When triclinic Li<sub>2</sub>Si<sub>3</sub>GeAs<sub>6</sub> (No. 1) is calculated with PET-MAD-S 1.6 (machine-learned potential), the B<sub>0</sub> is 50 GPa.
We ran DFT-PBEsol on monoclinic Hf<sub>2</sub>Ti<sub>3</sub>Ge<sub>4</sub> (No. 14) and found that its B<sub>0</sub> is 148 GPa.